Computed values

[PBEsol] MgZr₂Sn (No. 123): density of states within about 0.2 eV of the Fermi level = 0.793 states/eV per atom, mean Fermi velocity = 4.129 10⁵ m/s, shear modulus (Hill average) = 47.61 GPa, Young's modulus (Hill average) = 122.1 GPa, elastic constant C11 = 128.9 GPa, elastic constant C12 = 76.16 GPa
[r2SCAN] RuPt₃ (No. 47): density of states within about 0.2 eV of the Fermi level = 1.265 states/eV per atom, mean Fermi velocity = 3.504 10⁵ m/s, Drude plasma energy (mean over directions) = 6.404 eV, resistivity times mean free path, ρλ (mean over directions) = 5.693 10⁻¹⁶ Ω m²
[HSE06] Ta₂Nb₂GeSi (No. 99), fixed Ta₂Zr₂GeSi cell: density of states within about 0.2 eV of the Fermi level = 0.390 states/eV per atom
[vdW-DF-cx] MgAgZn₂ (No. 123): density of states within about 0.2 eV of the Fermi level = 0.296 states/eV per atom, mean Fermi velocity = 11.73 10⁵ m/s
[r2SCAN] A15 Nb3Sn (Pm-3n), +0.8% uniaxial strain along [001]: density of states within about 0.2 eV of the Fermi level = 1.301 states/eV per atom, energy relative to the unstrained cell = -0.801 meV/atom, uniaxial stress, positive in tension = 0.053 GPa
[PBEsol] ZrPbTe (No. 129): density of states within about 0.2 eV of the Fermi level = 0.306 states/eV per atom, shear modulus (Hill average) = 47.01 GPa, Young's modulus (Hill average) = 119.1 GPa, elastic constant C11 = 130.9 GPa, elastic constant C12 = 81.64 GPa, elastic constant C13 = 41.66 GPa
[WC] hexagonal close-packed elemental rubidium: density of states within about 0.2 eV of the Fermi level = 0.907 states/eV per atom, mean Fermi velocity = 7.150 10⁵ m/s
[HISS] TiNbZn (No. 44), fixed TiNbAl cell: density of states within about 0.2 eV of the Fermi level = 0.345 states/eV per atom, mean Fermi velocity = 4.811 10⁵ m/s
[WC] LaIrSn₃ (No. 107): density of states within about 0.2 eV of the Fermi level = 0.354 states/eV per atom
[HLE17] CSi₂ (No. 12): density of states within about 0.2 eV of the Fermi level = 0.080 states/eV per atom
[r2SCAN] TiMoRu₃Ir₃ (No. 99): density of states within about 0.2 eV of the Fermi level = 0.783 states/eV per atom
[LDA (VWN)] RhNiIn₂ (No. 225): density of states within about 0.2 eV of the Fermi level = 0.642 states/eV per atom, mean Fermi velocity = 5.335 10⁵ m/s